{"compound": "WMoCr", "space_group": "P3m1", "system": "neutral Cr vacancy (next to 3 Cr, 5 Mo and 6 W), 36-atom cell", "method": "r²SCAN+rVV10", "D(E) averaged from about 0.4 eV below to about 0.4 eV above E_F [states/eV per atom]": 0.571}
{"compound": "CrRuIr₆", "space_group": "P4/mmm, tetragonal", "system": "ruthenium-site nickel, 1 out of 4", "method": "DFT (r2SCAN)", "remark": "doubtful", "D(E) averaged from about 0.4 eV below to about 0.4 eV above E_F [states/eV per atom]": 0.851, "spin polarization near the Fermi level [%]": 12.36, "total spin magnetic moment of the cell [Bohr magnetons]": 5.771, "highest spin moment of any atom [Bohr magnetons]": 2.471}
{"compound": "Nb₃Zn", "space_group": "Pm3̄n, cubic", "system": "neutral zinc-on-niobium antisite, supercell of 32 atoms", "method": "hybrid DFT (HSE06)", "D(E) averaged from about 0.4 eV below to about 0.4 eV above E_F [states/eV per atom]": 0.865}
{"compound": "Cr2Co", "space_group": "I4/mmm", "method": "DFT-LDA", "D(E) averaged from about 0.4 eV below to about 0.4 eV above E_F [states/eV per atom]": 1.003}
{"compound": "V₃Cr₅", "space_group": "Cmmm, orthorhombic", "system": "neutral vanadium-on-chromium antisite (site 3 of 3), supercell of 32 atoms", "method": "N12", "D(E) averaged from about 0.4 eV below to about 0.4 eV above E_F [states/eV per atom]": 0.863}
{"compound": "Zr3NbTe8", "space_group": "R-3m", "method": "rVV10", "D(E) averaged from about 0.4 eV below to about 0.4 eV above E_F [states/eV per atom]": 0.492, "modulus of rigidity (Hill average) [GPa]": 12.49, "Young's modulus (Voigt–Reuss–Hill average) [GPa]": 32.71, "elastic stiffness c11 [GPa]": 67.05, "elastic stiffness c12 [GPa]": 17.11, "elastic stiffness c13 [GPa]": 13.33}
{"compound": "MnGaGe", "space_group": "P4/nmm, tetragonal", "system": "manganese-site rhodium, 1 out of 8", "method": "DFT (r2SCAN)", "D(E) averaged from about 0.4 eV below to about 0.4 eV above E_F [states/eV per atom]": 0.436, "spin polarization near the Fermi level [%]": 11.15, "total spin magnetic moment of the cell [Bohr magnetons]": 17.65, "highest spin moment of any atom [Bohr magnetons]": 2.836}
{"compound": "TaMo₃S₄Se₄", "system": "2D sheet", "method": "r²SCAN+SOC", "D(E) averaged from about 0.4 eV below to about 0.4 eV above E_F [states/eV per atom]": 0.292}